DFT results

| formula | space group | system | method | remark | result |
|---|---|---|---|---|---|
| Ba2Ta2O7 | Cmcm | (010) surface | the study of adsorption in HSE06 (starting from r2SCAN's structures) | - | energy of adsorption of OH from the Heyd–Scuseria–Ernzerhof (HSE06) functional 2.49 eV |
| double perovskite WMgLaNaO6(001) slab | C2/m, monoclinic | - | the study of adsorption in HSE06 (starting from r2SCAN's structures) | - | energy of adsorption of OH from the Heyd–Scuseria–Ernzerhof (HSE06) functional 1.83 eV |
| Y2O4(010) slab | C2/m, monoclinic | slab: large | the study of adsorption in HSE06 (starting from r2SCAN's structures) | - | energy of adsorption of OH from the Heyd–Scuseria–Ernzerhof (HSE06) functional 0.59 eV |
| intermetallic Li2CaSn4(001) slab | I4/mmm, tetragonal | - | the study of adsorption in HSE06 (starting from r2SCAN's structures) | - | energy of adsorption of OH from the Heyd–Scuseria–Ernzerhof (HSE06) functional -1.25 eV; ΔE_O* (HSE06) -0.18 eV; HSE06-calculated ΔE_O* − ΔE_OH* 1.07 eV |
| zircon-type NbBO4(101) slab | - | - | the study of adsorption in HSE06 (starting from r2SCAN's structures) | - | energy of adsorption of OH from the Heyd–Scuseria–Ernzerhof (HSE06) functional 2.36 eV |
| Ba3Mn2RuO9 | R-3m | (11-20) surface, slab: large | the study of adsorption in HSE06 (starting from r2SCAN's structures) | - | energy of adsorption of OH from the Heyd–Scuseria–Ernzerhof (HSE06) functional -0.457 eV |
| tetragonal BTO(210) slab | - | - | the study of adsorption in HSE06 (starting from r2SCAN's structures) | - | energy of adsorption of OH from the Heyd–Scuseria–Ernzerhof (HSE06) functional 1.50 eV |
| magnesium vanadium oxide (Mg2VO3) | P-3m1, trigonal | (10-12) slab | the study of adsorption in HSE06 (starting from r2SCAN's structures) | - | energy of adsorption of OH from the Heyd–Scuseria–Ernzerhof (HSE06) functional -0.99 eV |
| padmaite (PdBiSe) | - | (100) slab | the study of adsorption in HSE06 (starting from r2SCAN's structures) | - | energy of adsorption of OH from the Heyd–Scuseria–Ernzerhof (HSE06) functional 0.72 eV; ΔE_O* (HSE06) 2.24 eV; HSE06-calculated ΔE_O* − ΔE_OH* 1.52 eV |
| PdAsSe | P213 | (100) surface | the study of adsorption in HSE06 (starting from r2SCAN's structures) | - | energy of adsorption of OH from the Heyd–Scuseria–Ernzerhof (HSE06) functional 0.25 eV; ΔE_O* (HSE06) 1.65 eV; HSE06-calculated ΔE_O* − ΔE_OH* 1.40 eV |
| lanthanum orthoferrite perovskite(100) slab | Pnma, orthorhombic | - | the study of adsorption in HSE06 (starting from r2SCAN's structures) | - | energy of adsorption of OH from the Heyd–Scuseria–Ernzerhof (HSE06) functional 0.65 eV |
| LiU3O8 | Amm2 | (010) surface | the study of adsorption in HSE06 (starting from r2SCAN's structures) | - | energy of adsorption of OH from the Heyd–Scuseria–Ernzerhof (HSE06) functional -0.32 eV |
| ilmenite cadmium titanium oxide(0001) slab | - | - | the study of adsorption in HSE06 (starting from r2SCAN's structures) | - | energy of adsorption of OH from the Heyd–Scuseria–Ernzerhof (HSE06) functional 2.26 eV |
| titanium aluminum boride (Ti3AlB4) | Pmmm, orthorhombic | (001) slab | the study of adsorption in HSE06 (starting from r2SCAN's structures) | - | energy of adsorption of OH from the Heyd–Scuseria–Ernzerhof (HSE06) functional -1.90 eV; ΔE_Cl* (HSE06) -2.62 eV; HSE06-calculated ΔE_Cl* − ΔE_OH* -0.719 eV |
| barium digermanate(001) slab | Cmce, orthorhombic | - | the study of adsorption in HSE06 (starting from r2SCAN's structures) | - | energy of adsorption of OH from the Heyd–Scuseria–Ernzerhof (HSE06) functional 2.75 eV |
| LaFe3(BO3)4 | R32 | (01-12) surface | the study of adsorption in HSE06 (starting from r2SCAN's structures) | - | energy of adsorption of OH from the Heyd–Scuseria–Ernzerhof (HSE06) functional 1.56 eV |
| lanthanum magnesium titanate(010) slab | P21/c, monoclinic | - | the study of adsorption in HSE06 (starting from r2SCAN's structures) | - | energy of adsorption of OH from the Heyd–Scuseria–Ernzerhof (HSE06) functional 1.21 eV |
| manganese metagermanate ilmenite(0001) slab | - | - | the study of adsorption in HSE06 (starting from r2SCAN's structures) | - | energy of adsorption of OH from the Heyd–Scuseria–Ernzerhof (HSE06) functional 0.68 eV |
| intermetallic CaAu2Al3(11-3) slab | C2/m, monoclinic | - | the study of adsorption in HSE06 (starting from r2SCAN's structures) | - | energy of adsorption of OH from the Heyd–Scuseria–Ernzerhof (HSE06) functional -1.57 eV; ΔE_Cl* (HSE06) -1.66 eV; HSE06-calculated ΔE_Cl* − ΔE_OH* -0.087 eV |
| BWO(100) slab | Aea2, orthorhombic | - | the study of adsorption in HSE06 (starting from r2SCAN's structures) | - | energy of adsorption of OH from the Heyd–Scuseria–Ernzerhof (HSE06) functional 1.74 eV |
| Ba3ScSb3 | P21/c | (001) surface | the study of adsorption in HSE06 (starting from r2SCAN+rVV10's structures) | at this coverage | energy of adsorption of OH from the Heyd–Scuseria–Ernzerhof (HSE06) functional -0.77 eV |
| Ni4TiGeO8 | F-43m | (100) surface | the study of adsorption in HSE06 (starting from r2SCAN's structures) | on one of two sides that nearly tie | energy of adsorption of OH from the Heyd–Scuseria–Ernzerhof (HSE06) functional 0.59 eV |
| delafossite CuScO2 | R-3m | (01-12) surface | the study of adsorption in HSE06 (starting from r2SCAN's structures) | - | energy of adsorption of OH from the Heyd–Scuseria–Ernzerhof (HSE06) functional 0.56 eV |
| AlTiN2 | P4/mmm | (110) surface | the study of adsorption in HSE06 (starting from r2SCAN's structures) | - | energy of adsorption of OH from the Heyd–Scuseria–Ernzerhof (HSE06) functional -1.602 eV |
| GaTi3C2 MAX phase(10-10) slab | - | - | the study of adsorption in HSE06 (starting from r2SCAN's structures) | - | energy of adsorption of OH from the Heyd–Scuseria–Ernzerhof (HSE06) functional -1.309 eV |
| Cu2ZrSe3 | C2/m | (20-1) surface | the study of adsorption in HSE06 (starting from r2SCAN's structures) | at this coverage | energy of adsorption of OH from the Heyd–Scuseria–Ernzerhof (HSE06) functional 0.37 eV; energy of adsorption of SH from the Heyd–Scuseria–Ernzerhof (HSE06) functional 0.69 eV; HSE06 adsorption energy difference (OH minus SH) -0.32 eV |
| barium tungsten oxide (Ba3W2O9) | R-3c, rhombohedral | (01-12) slab | the study of adsorption in HSE06 (starting from r2SCAN's structures) | - | energy of adsorption of OH from the Heyd–Scuseria–Ernzerhof (HSE06) functional 2.16 eV |
| pyrochlore lanthanum hafnium oxide(110) slab | Fd-3m, cubic | - | the study of adsorption in HSE06 (starting from r2SCAN's structures) | - | energy of adsorption of OH from the Heyd–Scuseria–Ernzerhof (HSE06) functional -1.03 eV |
| MnSr2TeO6(010) slab | P21/c, monoclinic | - | the study of adsorption in HSE06 (starting from r2SCAN's structures) | - | energy of adsorption of OH from the Heyd–Scuseria–Ernzerhof (HSE06) functional -0.36 eV |
| intermetallic Ti3ReRh2(001) slab | P4/mmm, tetragonal | - | the study of adsorption in HSE06 (starting from r2SCAN's structures) | - | energy of adsorption of OH from the Heyd–Scuseria–Ernzerhof (HSE06) functional -1.90 eV; ΔE_Cl* (HSE06) -2.54 eV; HSE06-calculated ΔE_Cl* − ΔE_OH* -0.649 eV |
| magnesium manganese oxide (Mg4MnO5) | Immm, orthorhombic | (010) slab | the study of adsorption in HSE06 (starting from r2SCAN's structures) | - | energy of adsorption of OH from the Heyd–Scuseria–Ernzerhof (HSE06) functional 0.60 eV |
| K2HfB2O6(0001) slab | R-3m, rhombohedral | - | the study of adsorption in HSE06 (starting from r2SCAN's structures) | - | energy of adsorption of OH from the Heyd–Scuseria–Ernzerhof (HSE06) functional 2.53 eV |